DFT results

Q: What does r²SCAN give for B4 Co1 Ta1 (P6/mmm)?
A: The mean interband ε2 from 800 to 2500 nm is 42.

Q: What does r²SCAN+rVV10 give for Nb1 Se4 Te1 (C2/c)?
A: The mean interband ε2 from 800 to 2500 nm is 18.

Task: estimate the r²SCAN+rVV10 result for S2 V3 (I4/mmm).
Answer: mean interband ε2 from 800 to 2500 nm 27

Q: What does r²SCAN give for Al1 Mn1 Ru1 V1 (P4mm)?
A: The mean interband ε2 from 800 to 2500 nm is 22.

Q: What does r²SCAN give for Ca1 Pt2 Si1 (Pnma)?
A: The mean interband ε2 from 800 to 2500 nm is 27.

Task: estimate the r²SCAN result for Ce1 Cr1 Ge3 (P6$_3$/mmc).
Answer: mean interband ε2 from 800 to 2500 nm 28

Task: estimate the r²SCAN result for Ce4 O4 S3 (Pbam).
Answer: mean interband ε2 from 800 to 2500 nm 1.0

Q: What does r²SCAN give for Hf2Rh3In (P-3m1)?
A: The mean interband ε2 from 800 to 2500 nm is 24.

Q: What does r²SCAN give for Pt9 Sb1 Y2 (P4/mmm)?
A: The mean interband ε2 from 800 to 2500 nm is 32.

Task: estimate the r²SCAN result for In5 La1 Ru1 (P4/mmm).
Answer: mean interband ε2 from 800 to 2500 nm 29

Task: estimate the r²SCAN result for Ti3In2Al (P4/mmm).
Answer: mean interband ε2 from 800 to 2500 nm 33

Task: estimate the r²SCAN result for ScAu8Al2 (C2/m).
Answer: mean interband ε2 from 800 to 2500 nm 53

Task: estimate the r²SCAN result for Rh1 Ru1 V1 (P3m1).
Answer: mean interband ε2 from 800 to 2500 nm 61

Task: estimate the r²SCAN result for Ag4 Ge4 Sr3 (Immm).
Answer: mean interband ε2 from 800 to 2500 nm 22

Task: estimate the r²SCAN result for La2 Rh4 Sn3 Y1 (P$\bar{4}$m2).
Answer: mean interband ε2 from 800 to 2500 nm 30

Q: What does r²SCAN give for Cd2 Nd1 Pd1 (Cmcm)?
A: The mean interband ε2 from 800 to 2500 nm is 33.

Q: What does r²SCAN give for Hf3NiCu2Zn3 (P-62m)?
A: The mean interband ε2 from 800 to 2500 nm is 30.

Q: What does r²SCAN give for Hf1 Mn1 Ti1 (Imma)?
A: The mean interband ε2 from 800 to 2500 nm is 43.

Task: estimate the r²SCAN result for Ge1 La2 Ni4 P3 (P$\bar{4}$m2).
Answer: mean interband ε2 from 800 to 2500 nm 25

Task: estimate the r²SCAN result for Ga1 Ge1 Zr4 (I422).
Answer: mean interband ε2 from 800 to 2500 nm 31

Task: estimate the r²SCAN+rVV10 result for BaIr (P63/mmc).
Answer: mean interband ε2 from 800 to 2500 nm 13

Q: What does r²SCAN give for Mg3 Pt5 (Pbam)?
A: The mean interband ε2 from 800 to 2500 nm is 50.

Task: estimate the r²SCAN result for Cu2 In1 Sc1 (P6$_3$/mmc).
Answer: mean interband ε2 from 800 to 2500 nm 30

Task: estimate the r²SCAN result for Mg1 Pd3 Sn1 (C2/c).
Answer: mean interband ε2 from 800 to 2500 nm 23